DFT results

1. Co1 Ge2 Ir1 in Fm-3m, #225, (110)-oriented surface, 6.3 Å slab: r²SCAN net magnetic moment μ 0.36 μB/atom
2. C2 F1 Sc4 in R-3m, #166: SevenNet-l3i5 (machine-learned potential) ΔEf -1.20 eV/atom
3. Co4 Ti5 W1 in P4/mmm, #123, (101)-oriented surface, 11.8 Å slab: HSE06 electronic density of states near the Fermi level (within about 0.2 eV) 0.735 states/eV per atom
4. O4 Si1 Sn1 in P63mc, #186: PBEsol cell volume per atom 22.4 A^3/atom
5. Ru1 Ta4 W3 in Pmmm, #47, neutral point defect V_Ta (next to 8 W), 32-atom supercell, referenced to the pure elements: SevenNet-l3i5 (machine-learned potential) ΔEf 3.38 eV
6. Ta2IrAl3 in P63/mmc, neutral Ir-on-Ta antisite, 36-atom cell, from the pure elements: PET-OMAD-S (machine-learned potential) ΔEf 0.20 eV
7. Bi1 La2 Te1 in I41/amd, #141: PBEsol ΔEf -1.35 eV/atom
8. Cs2AuCdO in P21/m, (010) surface, 9.7 Å film: HSEsol theoretical smallest direct gap 0.841 eV
9. scheelite-type CsTcO4: HLE16 theoretical smallest direct gap 3.530 eV
10. Ru2Al3 in I4/mmm, W substituting for Ru, 1 in 10: HSE03 electronic density of states near the Fermi level (within about 0.4 eV) 0.224 states/eV per atom
11. C2 Ge4 Si1 Sn1 in Pm, #6: r²SCAN (remark: doubtful: the cell and its end members may not have kept one structure) ΔH_mix relative to SnSi5C2 (Pmm2) and SnGe5C2 (Pmm2) -0.399 meV atom⁻¹
12. Sc3GaAlN5 in Imm2: PBEsol cell volume per atom 10.3 A^3/atom
13. WAlO4 in C2/m, (110) surface, 14.5 Å film: HSE03 theoretical E_gap 1.75 eV
14. Fe1 Ge1 Hf1 in P4/nmm, #129, (001)-oriented surface, 12.4 Å slab: N12 electronic density of states near the Fermi level (within about 0.2 eV) 0.408 states/eV per atom
15. Li2 Mn1 O4 Si1 in Pmn21, #31: AM05 maximum spin magnetic moment on a single atom 3.916 μ_B
16. Li4 S1 Se1 in P4/mmm, #123, point defect N_S, 1/4 substitution: PBEsol+SOC M_tot per cell 0.997 μ_B, maximum spin magnetic moment on a single atom 0.502 μ_B, maximum absolute local orbital moment 0.004 μ_B